Calculated properties

## sodium gold telluride (NaAuTe) (Pnma)
DFT-HSE06 results
calculated smallest valence-to-conduction band separation at the same k-point: 1.75 eV
calculated SOC-corrected band gap: 1.57 eV

## potassium lithium beryllium fluoride (KLiBe₂F₆) (I4), gap: HSE06, wavelength: 589, thickness: 500
r2SCAN+rVV10 with independent particles and HSE06's gap results
spread in the absorption edge across light polarizations: 0.19 eV
absorption coefficient at 589 nm: 0.00 per μm
independent-particle electronic dielectric constant: 1.70
reciprocal dispersive power: 131.0

## yttrium nitride (YN₆) (P6₃/m)
DFT-r2SCAN results
formation energy per atom: -0.20 eV/atom

## TiGeO₃ (R3̄)
rev-vdW-DF2 results
formation energy per atom: -2.42 eV/atom

## BiSnTe (P-3m1)
r2SCAN+rVV10 results
average volume per atom: 33.8 Å³/atom

## ThNBr (P4/nmm)
rev-vdW-DF2 results
formation energy per atom: -2.07 eV/atom

## Mn5Si3-type Y₅Si₃, wavelength: 633, thickness: 10
DFT-r2SCAN results
chroma C*: 3
flat-surface absorptance averaged over the solar spectrum: 52 %
T_vis (daylight, 10 nm thick film): 29 %
hyperbolic bandwidth: 0.00 eV
polarization-dependent reflectance difference (633 nm): 2 points

## TcO₂F₃ (P2₁/c)
DFT-HSE06 results
calculated smallest valence-to-conduction band separation at the same k-point: 4.34 eV

## ScCuSn (P63mc)
DFT-r2SCAN results
theoretical density: 6.59 g/cm3
signed distance to the hull of all other phases (positive above): 18 meV/atom
density of states at the Fermi level: 0.15 per eV per atom

## barium silver copper sulfide (BaAg₂Cu₂S₃) (Cmcm)
DFT-HSE06 results
calculated smallest valence-to-conduction band separation at the same k-point: 2.13 eV

## barium zirconium nitride (BaZrN₂) (P4/nmm)
DFT-r2SCAN results
magnetic moment: 0.00 μB per atom

## fluorite-type ScH₂ (Fm3̄m)
DFT-r2SCAN results
electrical resistivity due to phonon scattering at 300 K in the direction of highest conductivity, calculated with r²SCAN: 14.77 uOhm cm